Fe5AlSi4 in C2/m
functional: r2SCAN meta-GGA
magnetic moment: 0.00 Bohr magnetons per atom